Calculated properties

At the r²SCAN+rVV10 level, the reaction Si-H* + GaMe3 → Si-Me* + GaHMe2 (ligand's swap with surface hydrogen) on H:Si(100)-2×1 with both atoms of every dimer singly terminated (1.18 nm² supercell) (remark: its k-points omit Γ, so the gap may be too wide) shows a lowest unoccupied energy level of the product slab with respect to vacuum, without any gaseous by-product of -3.40 eV.
At the HSE06-D3(BJ)//r²SCAN+rVV10 level, the reaction O-Ti(OEt)3* + H2O → O-Ti(OH)(OEt)2* + EtOH (co-reactant's ligand exchange; following O-H* + Ti(OEt)4 → O-Ti(OEt)3* + EtOH; the grafted Ti is bonded to one O of the surface) on α-cristobalite SiO2(101) with 4.9 single silanols per nm² (1.63 nm² cell) shows a lowest unoccupied energy level of the product slab with respect to vacuum, without any gaseous by-product of -1.70 eV.